{"formula": "freestanding (110)-oriented rutile TiO2 (P42/mnm) film 4 cation layers thick", "case": "2×1 cell, with 2 HCl taken up on each face per 38 Å² cell", "xc": "r²SCAN+rVV10", "remark": "not checked against measurements", "mean cation–anion bond length in cation layer 1 (numbered from the surface, average of the two faces) [Å]": 1.986, "mean cation–anion bond length in cation layer 2 (numbered from the surface, average of the two faces) [Å]": 1.951}
{"formula": "gaseous AlEt3", "case": "name: triethylaluminium", "xc": "binary-encounter-Bethe (BEB) theory on Hartree-Fock orbitals with an ωB97M-V threshold", "remark": "not checked against measurements", "electron-impact TICS at 10 eV [Å²]": 0.353, "electron-impact TICS at 12 eV [Å²]": 1.08, "electron-impact TICS at 15 eV [Å²]": 3.00, "electron-impact TICS at 20 eV [Å²]": 7.76, "electron-impact TICS at 30 eV [Å²]": 14.4, "electron-impact TICS at 50 eV [Å²]": 19.6}
{"formula": "HfZrO4", "sg": "Pc", "case": "interstitial O, polar orthorhombic phase, Hf and Zr in alternate (001) planes, charge +1, spin 1/2, about C1 symmetry, nucleus: Zr with 7 O at 2.03 to 2.28 Å, 4.57 Å from the atom with the most spin", "xc": "PBEsol on HSE06 geometries", "remark": "this charge is never the stable one", "e²qQ/h (⁹¹Zr) [MHz]": 17.7, "Voronoi spin population of the atom [electrons]": 0.003}
{"formula": "amorphous oxide with a metal composition of In:Ga:Zn = 4:2:3", "case": "In atom (bonded to 5 O; to 6 O without the defect; 2.47 Å from the defect) at an O vacancy holding one H (charge +1; as H on metal; the missing O was bonded to 1 In, 1 Ga and 2 Zn; nearest metals Ga at 1.7 Å, Zn at 2.1 Å, In at 2.5 Å, Zn at 2.8 Å and Zn at 3.5 Å)", "xc": "DFT (r2SCAN)", "remark": "not checked against measurements; a learned potential made the glass; without the cell's charged background, about 0.2 eV higher per unit of positive charge; with the core hole its sign may differ", "initial-state ΔBE(In 1s) vs. the In mean in the defect-free film [eV]": 0.01, "initial-state ΔBE(In 1s) vs. the same atom without the defect [eV]": 0.09}
{"formula": "rhombohedral-stacked MoSe2 bilayer in the AbA BcB configuration", "case": "at -1% biaxial strain, sites lettered from the bottom, anions in capitals", "xc": "DFT (LDA)", "remark": "not checked against measurements", "interlayer distance between facing atomic planes [Å]": 3.062, "dipole potential step (upper vacuum relative to lower vacuum) [mV]": -64.4, "ω_shear (rigid layers) [cm⁻¹]": 19.7, "rigid-layer breathing mode frequency [cm⁻¹]": 29.8, "K-point splitting of the top two valence bands [meV]": 72, "average electrostatic potential at the top-layer atoms relative to the bottom-layer atoms [mV]": -60.3}
{"formula": "ZrNi2Al5", "sg": "I4/mmm", "xc": "DFT (r2SCAN)", "cell parameter a [Å]": 3.997, "unit-cell edge length c [Å]": 14.487, "experimental value": "a = 4.01 Å (tetragonal)"}
{"formula": "polar orthorhombic (Pca21) HfO2 with Cd on 9.38% of the cation sites and compensating vacancies on 4.69% of the O sites", "case": "stress-free, one quasi-random Hf29Cd3O61 cell", "xc": "DFT-PBEsol", "remark": "not checked against measurements", "average ion-clamped dielectric constant ε∞": 5.07}
{"formula": "gas-phase dissociation Hf(CH2Ph)Cl3 → HfCl3 + CH2Ph", "xc": "r²SCAN-D4//ωB97X-D3(BJ)", "remark": "not checked against measurements", "bond dissociation energy D_0 [eV]": 2.80}
{"formula": "Ru(C2H4)(ads) → Ru(ads) + C2H4(ads) on Ru(10-15)", "xc": "RPBE//rev-vdW-DF2", "remark": "this method puts whole depositions too far uphill", "energy of reaction with all species adsorbed separately [eV]": -0.06}
{"formula": "Al/Sc-terminated Al3Sc(111) with adsorbed ScI", "xc": "rev-vdW-DF2", "d(Sc_ads–Al_surf), shortest [Å]": 2.73, "shortest Sc-Sc bond length at the adsorbate/surface interface [Å]": 3.57, "d(I_ads–Sc_surf), shortest [Å]": 3.07, "Sc-I bond length of the adsorbed species [Å]": 2.78}
{"formula": "hexafluorobutadiene adsorbed on Si(100)-(2×1), with one H on each dimer atom", "case": "coverage 0.85 per nm², intact", "xc": "r²SCAN+rVV10", "remark": "at best metastable, as a reacted form is lower in r2SCAN+rVV10", "surface distortion energy [eV]": 0.01, "E_def(adsorbate) [eV]": 0.00, "interaction energy of the strained adsorbate and surface in the distortion/interaction analysis [eV]": -0.33, "nonlocal dispersion contribution to the adsorption energy [eV]": -0.25}
{"formula": "reaction Rh(EtCp)(cod)* → Rh(EtCp)* + cod* on Rh(111)", "case": "cod: 1,5-cyclooctadiene", "xc": "rev-vdW-DF2", "remark": "this method missed its lab check; DFT didn't follow the whole path", "activation energy from the adsorbed reactant [eV]": 1.54, "ETS − E(gas-phase reactant) [eV]": -0.02}
{"formula": "gaseous SiFCl2⁺", "case": "singlet, cation of: dichlorofluorosilyl radical", "xc": "ωB97X-D3(BJ)", "harmonic wavenumber of normal mode 1 of 6 in order of increasing frequency [cm⁻¹]": 193, "harmonic wavenumber of normal mode 2 of 6 in order of increasing frequency [cm⁻¹]": 264, "harmonic wavenumber of normal mode 3 of 6 in order of increasing frequency [cm⁻¹]": 281, "harmonic wavenumber of normal mode 4 of 6 in order of increasing frequency [cm⁻¹]": 543, "harmonic wavenumber of normal mode 5 of 6 in order of increasing frequency [cm⁻¹]": 807, "harmonic wavenumber of normal mode 6 of 6 in order of increasing frequency [cm⁻¹]": 1072}
{"formula": "α-Al2O3", "sg": "R-3c, no. 167", "case": "Fe replacing Al, net spin 2 μB at charge +1 and 3 μB at charge 0, in a metastable form at charge 0", "xc": "HSE06 + one-dimensional multiphonon theory", "remark": "a lower electronic state was found; such values missed their lab check badly, and real capture can be far faster", "σp (direct multiphonon, 300 K, q = 0) [cm²]": 9.9e-18, "σp (direct multiphonon, 150 K, q = 0) [cm²]": 1.2e-17, "σp (direct multiphonon, 450 K, q = 0) [cm²]": 1.1e-17, "direct multiphonon hole capture coefficient at 300 K for the defect in charge state 0 [cm³/s]": 7.9e-11, "thermal activation energy of σp near 300 K, hole capture by the defect in charge state 0 [eV]": 0.00}
{"formula": "amorphous In-Ga oxide (In:Ga = 3:1)", "case": "O atom (bonded to 4 In; 2.39 Å from the defect) at interstitial H (charge -1; as H on metal; nearest metals Ga at 1.7 Å, In at 1.7 Å, Ga at 2.6 Å, In at 2.9 Å and In at 3.4 Å)", "xc": "DFT (r2SCAN)", "remark": "such values missed their lab check; a learned potential made the glass; usually not the lowest form at this charge; includes a lasting rearrangement of the glass", "¹⁷O QCC (C_Q) [MHz]": -2.09, "quadrupole asymmetry parameter η": 0.47}
{"formula": "surface reaction Ta(CH3)(NH)Cl2(ads) + H(ads) → Ta(NH)Cl2(ads) + CH4(ads) on N-terminated ε-TaN(10-11)", "xc": "r²SCAN+rVV10//rev-vdW-DF2", "remark": "the same calculation in rev-vdW-DF2 missed its lab check; the barrier may be far too high, as the path may not begin at the reactant's lowest pose", "ΔE‡ from the separately adsorbed reactants [eV]": 1.57}
{"formula": "fluorinated wurtzite ZnO(10-10) with 11.9 F/nm²", "case": "reaction Zn(THF)2* + 2 F* → Zn vacancy + ZnF2(THF)2(g) at a top Zn atom (originally bonded to 4 F and 1 O), 1.34 nm² cell", "xc": "RPBE//r²SCAN+rVV10", "remark": "not checked against measurements; the surface is metastable, as it has a lower form", "E_des(etch product) [eV]": 0.56}
{"formula": "cleavage of the Ge–Cl bond in Ge(OH)3-Cl by aqueous H3PO4", "case": "3 further explicit waters, etchant at 1 mol/L, associative path", "xc": "ωB97M-V/SMD//B3LYP-D4", "remark": "this method missed its lab check", "ΔE‡_elec(gas) contribution to ΔG‡ (25 °C) [kJ/mol]": -148.8, "continuum solvation component of the Gibbs free energy barrier at 25 °C [kJ/mol]": 104.5, "zero-point vibrational energy (ZPVE) contribution to the Gibbs energy of activation at 25 °C [kJ/mol]": 7.8, "ΔH‡_thermal (25 °C, excl. ZPE) [kJ/mol]": -6.7, "entropy term (-TΔS) of the free energy barrier at 25 °C [kJ/mol]": 70.1}
{"formula": "H-terminated Si(110)", "case": "neutral Pb atom on Si's site, 1.25 nm² cell", "xc": "rev-vdW-DF2//r²SCAN+rVV10", "remark": "r2SCAN+rVV10 missed its lab check", "segregation energy from the sixth atomic layer to the top atomic layer, negative if favourable [eV]": 0.06, "ΔE_seg from layer 6 to layer 2, negative when the atom prefers layer 2 [eV]": -0.16, "segregation energy from the sixth atomic layer to the third atomic layer, negative if favourable [eV]": -0.04, "E_seg, 6th → 4th layer (negative if favorable) [eV]": -0.02}
{"formula": "amorphous oxide with a metal composition of In:Ga:Zn = 1:1:2", "case": "Zn atom (neighbours O at 2.03, 2.06, 2.08, 2.14 and 2.48 Å; nearest metal Zn at 2.93 Å; 2.38 Å from the defect) at interstitial H (charge 0; as H on metal; nearest metals Zn at 1.8 Å, Zn at 2.4 Å, Zn at 2.4 Å, Zn at 2.7 Å and Zn at 3.1 Å)", "xc": "DFT (r2SCAN)", "remark": "a learned potential made the glass; this form is never the stable one in HSE06", "s-like net spin within the atom's PAW radius [electrons]": -0.003, "p-orbital spin population in the atom's PAW sphere [electrons]": -0.001, "d component of the site-projected spin magnetisation (PAW sphere) [electrons]": 0.005}
{"formula": "gas-phase reaction Al(EtCp)Cl2 → Al(CH3)Cl2 + cyclo[C(CH2)CHCHCHCH]", "xc": "ωB97M-V//PBE0-D3(BJ)", "remark": "not checked against measurements", "298 K enthalpy of reaction [kJ/mol]": 161.4}
{"formula": "Ta_3/Ge(100)-p(2×2), clean, asymmetric dimers", "case": "lowest form found, including any reaction with the surface", "xc": "DFT-PBEsol", "remark": "the same calculation in r2SCAN+rVV10 missed its lab check; may include a change of the surface itself; an atom lies within the surface; it reacts with the surface, and a lower structure may well be missing", "energy gain per atom on clustering of isolated adatoms (positive if clustering is favorable) [eV]": 0.80, "excess energy per atom relative to the bulk metal [eV]": 0.82, "per-atom atomisation energy of the adsorbed cluster into gas-phase atoms, leaving the clean slab [eV]": 8.11}
{"formula": "amorphous HfO2 with 6.7 OH per nm²", "case": "reaction [C2H3O2]* + Hf(MeCp)2Me(OMe) → Me* + [C2H3O2]Hf(MeCp)2(OMe)* (Hf(MeCp)2Me(OMe) = methoxo(methyl)bis(methylcyclopentadienyl)hafnium) at a full inhibitor layer of acetic acid (bound by AcOH + OH* → C2H3O2* + H2O; 6.7 per nm²), less one molecule per cell,, 1.19 nm² cell, gas at 10 Pa", "xc": "transition-state theory on ωB97M-V//r²SCAN+rVV10", "remark": "not checked against measurements; one patch of a glass that a learned potential made; with estimated vibrations", "log10 of the forward rate constant from the adsorbed state (s⁻¹) at 250 °C": -5.4}
{"formula": "a shorted capacitor of wurtzite Al0.67Sc0.33N (0001) between Al(111) electrodes", "case": "8 cation planes thick, ordered alloy with zigzag chains of the rarer cation, fcc Al strained to fit the film, abrupt single-domain model, with 1/3 N added for each outermost cation at its top interface, polarized toward the top interface, planes counted from the interface that the polarization points away from", "xc": "r²SCAN+rVV10", "remark": "not checked against measurements; an electrode reconstructed", "out-of-plane polar cation–anion displacement δz in cation plane 1 [Å]": 0.49, "out-of-plane polar cation–anion displacement δz in cation plane 2 [Å]": 0.51, "out-of-plane polar cation–anion displacement δz in cation plane 3 [Å]": 0.51, "out-of-plane polar cation–anion displacement δz in cation plane 4 [Å]": 0.51, "out-of-plane polar cation–anion displacement δz in cation plane 5 [Å]": 0.50, "out-of-plane polar cation–anion displacement δz in cation plane 6 [Å]": 0.50}
{"formula": "β-Ga2O3", "case": "Li replacing Ga, on the 4i site with 4 O neighbours at a mean 1.85 Å", "xc": "DFT (r2SCAN)", "nearest-neighbor Li-O distance (charge state -1) [Å]": 1.85, "displacement of Li from the lattice site in charge state -1 [Å]": 0.09, "nearest-neighbor Li-O distance (charge state -2) [Å]": 1.86, "displacement of Li from the lattice site in charge state -2 [Å]": 0.01}
{"formula": "intermetallic BaAu2", "sg": "P6/mmm, no. 191", "xc": "RPBE + Boltzmann transport with electron-phonon scattering", "remark": "the same calculation in r2SCAN missed its lab check", "electrical resistivity due to phonon scattering at 295 K, current along a [μΩ-cm]": 18.4, "ρph along the c axis at 295 K [μΩ-cm]": 38.3, "phonon-limited ρ (295 K, from direction-averaged σ) [μΩ-cm]": 22.2, "phonon-limited electron mean free path at 295 K, calculated as ρλ divided by the phonon-limited resistivity [nm]": 11.1}
{"formula": "Cu", "sg": "Fm-3m", "case": "(557) surface, unreconstructed, vicinal to (111)", "xc": "LDA on rescaled PBEsol geometries", "remark": "not checked against measurements", "workfunction [eV]": 5.04, "experimental value": "Cu (Fm-3m): work function 4.4 eV (solid, thermionic emission)"}
{"formula": "a-InGaO (In:Ga = 1:5)", "case": "hydroxyl's O at interstitial H (charge -1; with two electrons trapped on metals)", "xc": "LAK ΔSCF on r²SCAN geometries", "remark": "a learned potential made the glass; without the cell's charged background, about 0.2 eV higher per unit of positive charge; some sites include a lasting rearrangement of the glass; most sites are probably less stable than at charge +1", "O 1s XPS binding-energy shift from the element's mean in the defect-free film (8-site average) [eV]": 0.64, "Eb(O 1s, lowest of 8 sites) − Eb(O 1s, defect-free film mean) [eV]": 0.28, "O 1s core-level binding energy shift relative to the O average in the defect-free film (maximum over 8 sites) [eV]": 1.46}
{"formula": "isolated neutral P–Sn atom pair", "case": "lowest electronic state found, relative to the separate atoms", "xc": "scalar-relativistic r²SCAN", "remark": "not checked against measurements", "interaction energy at a separation of 0.25 Å [eV]": 8002.6, "interaction energy at a separation of 0.3 Å [eV]": 5338.2, "interaction energy at a separation of 0.35 Å [eV]": 3695.7, "interaction energy at a separation of 0.4 Å [eV]": 2596.5, "interaction energy at a separation of 0.45 Å [eV]": 1874.2, "interaction energy at a separation of 0.5 Å [eV]": 1388.3}
{"formula": "gas-phase reaction Cu(hfac)(PEt3) → Cu(hfac) + PEt3", "case": "hfac: hexafluoroacetylacetonato", "xc": "PBE0-D3(BJ)", "remark": "this method missed its lab check", "bond dissociation enthalpy (BDE) at 298 K [kJ/mol]": 210.0, "reaction entropy at a temperature of 298 K and a pressure of 1 bar [J/(mol K)]": 162}
{"formula": "initially clean InP(110) with 2.0 adsorbed HF molecules per nm²", "case": "1.47 nm² cell", "xc": "r²SCAN+rVV10", "remark": "a rebuilt layer, which a real surface needn't reach", "mean net atomic charge (Bader) of added H with 1 P neighbours [e]": -0.49, "d(H-P), mean for added H bonded to 1 P [Å]": 1.417}
{"formula": "free-standing ZrO2 slab (parent phase: monoclinic P21/c, orientation: (110), cation layers: 7)", "case": "bare", "xc": "r²SCAN+rVV10", "remark": "not checked against measurements", "distance between cation planes 1 and 2, counting from the side with the higher vacuum potential [Å]": 1.850, "distance between cation planes 2 and 3, counting from the side with the higher vacuum potential [Å]": 1.662, "distance between cation planes 3 and 4, counting from the side with the higher vacuum potential [Å]": 2.086, "distance between cation planes 4 and 5, counting from the side with the higher vacuum potential [Å]": 1.492, "distance between cation planes 5 and 6, counting from the side with the higher vacuum potential [Å]": 2.252, "distance between cation planes 6 and 7, counting from the side with the higher vacuum potential [Å]": 1.284}